Calculated properties

Calculations on Ruddlesden–Popper TiNdNaO4 (space group #129) with DFT-r2SCAN yield a hole mass (in the ab plane) of 3.4 m_e and a hole mass (along c) of 38 m_e.

Calculations on orthorhombic Sc2BaS4 (space group #63) with DFT-r2SCAN yield a hole mass (along a) of 0.86 m_e, a hole mass (along c) of 0.90 m_e and a hole mass (along b) of 1.1 m_e.